DFT results

According to HSE06 (partly with r2SCAN force constants) + T-matrix and Boltzmann transport, the La_Si defect in beta-Si3N4 (q = -1, La relaxed off-site to a vacancy–interstitial-like geometry, no electron–phonon scattering, defect density 1e20 cm⁻³, isotropic average) (remark: the same calculation in r2SCAN missed its lab check on dopants that give free carriers; the defect's scattering is probably a little low; this method makes the pure crystal's conductivity far too high; a defect's relative effect may be much too large) has a reduction of the lattice thermal conductivity at 300 K of 73 %.